DFT results

Calculations on an O atom (neighbours Zn at 1.94 Å (which has 4 O), Zn at 1.96 Å (4 O), Zn at 2.04 Å (4 O), Zn at 2.05 Å (4 O); H at 2.23 Å; 2.23 Å from the defect) at interstitial H (charge 0; as H on metal; nearest metals Zn at 1.7 Å, In at 2.1 Å, Zn at 2.4 Å, Zn at 2.9 Å and In at 3.0 Å) in amorphous In-Zn oxide (In:Zn = 1:1) with LAK on r²SCAN geometries (remark: a learned potential made the glass; the structure isn't a minimum in HSE06; this form is never the stable one in HSE06) yield a net s spin on the atom (in its PAW sphere) of 0.006 electrons and a net p spin on the atom (in its PAW sphere) of 0.125 electrons.
Calculations on a Zn atom (bonded to 4 O; 3.62 Å from the defect) at an O vacancy holding one H (charge +1; as H on metal; the missing O was bonded to 1 In, 1 Ga and 2 Zn; nearest metals Ga at 1.9 Å, In at 2.2 Å, Zn at 2.3 Å, Zn at 2.5 Å and Zn at 3.6 Å) in amorphous InGaZnO4 cooled from the melt at 270 K/ps with r2SCAN (remark: such values missed their lab check; a learned potential made the glass; includes a lasting rearrangement of the glass) yield a quadrupole coupling C_Q of ⁶⁷Zn of 19.5 MHz and a field-gradient asymmetry η of 0.55.
Calculations on thermal (plasma-free) ALD of Mo on Mo(321), Mo(C6H6)2 + NH3 chemistry (doses: 10 Pa for 2 s then 100 Pa for 10 s, with 5 s purges) with a mean-field microkinetic model on rev-vdW-DF2 (worse than guessing on published processes) (remark: this model missed its lab check; every site acts as a step edge in the model; the precursor already loosens a ligand as it lands; the model has no sink for the precursor's carbon, so any that stays limits growth; saturation is unsure, as dense layers rebuild the surface; no growth of Mo, with solid C favoured; that may be false, as this functional puts deposition too far uphill) yield a net Mo growth per cycle (200 °C) of 0.00 atoms/nm², a net Mo growth per cycle (300 °C) of 0.00 atoms/nm² and a net Mo growth per cycle (400 °C) of 0.00 atoms/nm².
With HSE06 on r²SCAN+rVV10 geometries, we obtain for layered hexagonal (held flat) Al0.75Sc0.25N with Be on 6.25% of the cation sites and compensating vacancies on 2.08% of the N sites (stress-free, one quasi-random Al33Sc12Be3N47 cell) (remark: this method missed its lab check) a theoretical band gap (counting any defect levels) of 2.12 eV.
With r²SCAN with spin–orbit coupling, we obtain for CuAuSn (I4/mmm) (remark: not checked against measurements) a Fermi surface area summed over both spins of 27.6 Å⁻², a mean Fermi velocity of 11.5 ×10⁵ m/s and a density of states at the Fermi level of 0.293 states/(eV atom).
With PBEsol with a finer k-mesh on r²SCAN+rVV10 geometries, we obtain for a shorted capacitor of wurtzite Al0.67Sc0.33N (0001) between Pt(111) electrodes (8 cation planes thick, ordered alloy with zigzag chains of the rarer cation, fcc Pt strained to fit the film, abrupt single-domain model, with 1/3 N removed for each outermost cation at its top interface, at the bottom electrode) (remark: the same calculation in r2SCAN+rVV10 missed its lab check; a band edge may be pinned at the Fermi level; includes any change in the interface's bonding) a change in the electron barrier on polarization switching (pointing away from the electrode minus toward it) of -0.53 eV.
Calculations on the gas-phase ion-pair formation e⁻ + AlMe(AsH3) → Al(AsH3)⁺ + CH3⁻ + e⁻ with r²SCAN-D4//ωB97X-D3(BJ) (remark: not checked against measurements) yield a thermochemical threshold energy at 0 K of 8.36 eV.
With r²SCAN + defect scattering theory, we obtain for off-center Cl on the Hf site in HfSi2 (No. 63) (remark: not checked against measurements) a residual resistivity in the dilute limit (averaged over directions) of 83.4 μΩ cm per at.%, a residual resistivity in the dilute limit (along a) of 56.8 μΩ cm per at.%, a residual resistivity in the dilute limit (along b) of 149 μΩ cm per at.% and a residual resistivity in the dilute limit (along c) of 44.7 μΩ cm per at.%.
With PBEsol, we obtain for zinc blende AlN with Zr on 12.5% of the cation sites and compensating vacancies on 4.17% of the cation sites (stress-free, one quasi-random Al40Zr6N48 cell) (remark: not checked against measurements) a lattice constant a of 4.441 Å.
With HISS, we obtain for near-interfacial V_O defect containing 2 added H atoms, a-Al2O3 on a-InGaZn4O7 (0.7 Å into the amorphous Al2O3 from interface 1) (remark: one site in one model; one charge is only metastable; includes a wider rearrangement of the stack; the same calculation in HSE06 missed its lab check) a transition level above valence band of amorphous InGaZn4O7 (+2/+1) of 7.12 eV and a transition level above valence band of amorphous InGaZn4O7 (+2/0) of 3.91 eV.
Calculations on a C atom (in CH3S; bonded to 3 H and S) of reacted MeSH (split into CH3S (on Si) and H (on Si)) on Si(100)-p(2×2) (clean, buckled dimers) (coverage 0.85 per nm²) with HSE06 ΔSCF on r²SCAN+rVV10 geometries (remark: its lab check passed, but had no case like this; other products may be lower) yield a core-level C 1s binding energy (from the vacuum level of the adsorbate-free surface, calibrated to one measured line) of 290.10 eV.
Calculations on one Sr atom on free-standing graphene with a divacancy whose 4 rim atoms are replaced by O with rev-vdW-DF2 on r²SCAN+rVV10 geometries (remark: the same calculation in r2SCAN+rVV10 missed its lab check) yield a binding energy (at its deepest site, against the free atom, positive if bound) of 2.16 eV and an energy relative to an adatom on the pristine sheet (at its deepest site) of -1.23 eV.
With r²SCAN+rVV10, we obtain for aminated monoclinic HfO2(001), with 3.8 bridging NH2 and 3.8 bridging OH per nm², after replacing 2.8 NH2 per nm² by F (1.05 nm² cell) (remark: the starting surface has a lower form) a mean Bader charge before the modification (surface Hf bonded to 1 F of the added atoms) of 2.68 e, a mean Bader charge after the modification (surface Hf bonded to 1 F of the added atoms) of 2.72 e, a mean length of the intact back bonds to O before the modification (surface Hf bonded to 1 F of the added atoms) of 2.124 Å and a mean length of the intact back bonds to O after the modification (surface Hf bonded to 1 F of the added atoms) of 2.118 Å.
With scalar-relativistic MP2, we obtain for a free pair of neutral germanium and lutetium atoms (lowest electronic state found, relative to the separate atoms) (remark: not checked against measurements) an interaction energy (1.6 Å apart) of 11.16 eV, an interaction energy (1.8 Å apart) of 3.746 eV, an interaction energy (2 Å apart) of 0.520 eV, an interaction energy (2.2 Å apart) of -1.054 eV and an interaction energy (2.4 Å apart) of -2.161 eV.
Calculations on the band of the umbrella of NH3 bonded to Al (3 modes per cell) on AlN(0001) with NH2 and NH3 coadsorbed in a 3:1 ratio and occupying all top-layer Al sites (1.0 nm² cell) with PBEsol (remark: not checked against measurements; the slab has an unscreened polarization field; rough, from few k-points) yield an infrared intensity (per cell, summed over both in-plane directions) of 42 km/mol.
With PBE0-D3(BJ)//ωB97X-D3(BJ), we obtain for the gas-phase DEA reaction ScCl3(AsH3) + e⁻ → ScCl2(AsH3)⁻ + Cl (remark: not checked against measurements; a ground state's spin is unsure) a thermochemical threshold energy at 0 K of 4.27 eV.